DFT results

r2SCAN gives V2GeC [P63/mmc] a lowest plasmon of 19.50 eV and a width of hyperbolic range of 0.00 eV. r2SCAN predicts that the Sc-Rh-Ir-Ga compound Sc4RhIr2Ga [R-3m, no. 166] has a field gradient Vzz (Ir) of -1.54 ×10²¹ V/m², a field gradient's asymmetry (Ir) of 0.00, a quadrupole coupling size (Ir) of 30.4 MHz and a highest NQR line (Ir) of 15.2 MHz.